At the r2SCAN ΔSCF level, a Si atom (bonded to 2 O at 1.62 to 1.63 Å and 2 Pt at 2.29 to 2.33 Å; 2.1 Å into the amorphous SiO2 from the electrode's outer plane) in a stack of SiO2 (amorphous) between the (111) faces of two platinum electrodes (remark: atoms' shifts narrowly missed their lab check; one small model of the interface; the stack has a lower, rebuilt form; the oxide's binding energies are probably too high) shows a Si 2p BE (vs. E_F, calibrated to one measured line) of 100.98 eV.
According to r2SCAN ΔSCF, a Si atom (bonded to 3 O at 1.61 to 1.71 Å and 1 Si at 2.46 Å; 1.5 Å from the defect's centre; 3.0 Å into the amorphous SiO2 from the electrode's outer plane) at an O vacancy (3.9 Å into the amorphous SiO2 from the electrode's outer plane) in a stack of TiN(001)/a-SiO2/TiN(001) (+1.7 O/nm²) (remark: atoms' shifts narrowly missed their lab check; one small model of the interface; the oxide's binding energies are probably too high) has a Si 2p BE (vs. E_F, calibrated to one measured line) of 102.51 eV.